Calculated properties

According to r²SCAN, Pb₂MnF₆ in C2/m, monoclinic has a maximum magnetic moment on an individual atom of 4.12 μB, a net magnetization of 0.00 T and an energy gain of the FM state over the most stable alternative spin configuration of -38 meV per magnetic atom. At the PBE+U level, Ba₃CaMn₃O₉ in P-6m2, hexagonal shows a maximum magnetic moment on an individual atom of 4.15 μB, a net magnetization of 0.00 T and an energy gain of the FM state over the most stable alternative spin configuration of -61 meV per magnetic atom. At the r²SCAN+U level, YCdO₂Cl in P3m1, trigonal shows a calculated Eg (direct) of 2.85 eV. At the PBE level, La2Mn2GaGe3 in I-4m2 shows a ΔHf of -0.56 eV per atom.